* 4Ha-TaSe2, Ta-site Pd (Pd_Ta) (site 1 of 3), 1/16 substitution: TM (remark: doubtful: it includes the strain energy of another functional's geometry) substitution energy E_sub 1.9 eV
* K6InTe4Cl (space group P63mc), Te-site Sb (Sb_Te) (4-fold site), 1/8 substitution: DFT (LDA) (remark: doubtful: it includes the strain energy of another functional's geometry) substitution energy E_sub 2.1 eV
* LuSbI6 (space group C2), I-site Br (Br_I) (site 3 of 3), 1/24 substitution: MACE-MPA-0 (machine-learned potential) (remark: doubtful: it includes the strain energy of another functional's geometry) substitution energy E_sub -0.5 eV
* MgCd2S3 (space group Immm), S-site P (P_S) (site 2 of 2), 1/15 substitution: DFT-r2SCAN substitution energy E_sub 2.8 eV
* La2Zn6Ge3 (space group P-62m), Zn-site Al (Al_Zn) (7-fold site), 1/18 substitution: DFT (LDA) (remark: doubtful: it includes the strain energy of another functional's geometry) substitution energy E_sub 0.2 eV
* Sb4STe5, Te-site Bi (Bi_Te) (site 3 of 3) in a sheet, 1/10 substitution: DFT-r2SCAN (remark: doubtful: this method may have relaxed the cell to another structure than the given one) substitution energy E_sub 1.2 eV
* La3BiO (space group R-3m), Bi-site W (W_Bi), 1/7 substitution: DFT-HSE06 substitution energy E_sub 3.8 eV
* TiCo6P4 (space group P-6m2), P-site Cl (Cl_P) (6-fold site), 1/12 substitution: DFT-r2SCAN substitution energy E_sub 2.9 eV
* SrCaAl4O8 (space group Imm2), O-site F (F_O) (site 1 of 3), 1/24 substitution: DFT-r2SCAN substitution energy E_sub 2.6 eV
* LuCo3B2 (space group P6/mmm), Lu-site Y (Y_Lu), 1/6 substitution: DFT-r2SCAN substitution energy E_sub 0.3 eV
* Mg3Sc2Ru (space group P4/mmm), Mg-site Ca (Ca_Mg) (next to 12 Mg), 1/27 substitution: DFT-PBEsol substitution energy E_sub 0.1 eV
* PdSe (space group P42/m), Pd-site Y (Y_Pd) (site 1 of 3), 1/16 substitution: DFT-r2SCAN substitution energy E_sub -3.5 eV
* Hf6IrSb2 (space group P31m), Sb-site Pb (Pb_Sb), 1/6 substitution: DFT-PBEsol substitution energy E_sub 1.4 eV
* YGe2NbO8 (space group I-4m2), Ge-site Ga (Ga_Ge) (site 1 of 2), 1/8 substitution: DFT-r2SCAN substitution energy E_sub 1.7 eV
* La9AlSn2 (space group P4/mmm), Sn-site Bi (Bi_Sn), 1/4 substitution: r²SCAN+D3(BJ)-ATM substitution energy E_sub -0.2 eV
* HfGe4SiN8 (space group R3m), N-site P (P_N) (next to 1 Si), 1/32 substitution: DFT-r2SCAN (remark: doubtful) substitution energy E_sub 3.6 eV